We ran PBEsol on GaSc₂N₃ in P2/m and found that its volume is 10.7 Å³ per atom. We ran N12 on ordered Cd₀.₂₅Zn₀.₇₅Se₀.₅Te₀.₅ in R3m (uniaxial [112̄0] strain of +2.25%) and found that its energy relative to the unstrained cell is 2.087 meV/atom and its uniaxial stress, positive in tension is 1.227 GPa.